Computed values

1. GeSi2O6 (C2, monoclinic): AFQMC on cohesion (against r²SCAN) change in cohesive energy on going from DFT to auxiliary-field QMC 0.02 eV per atom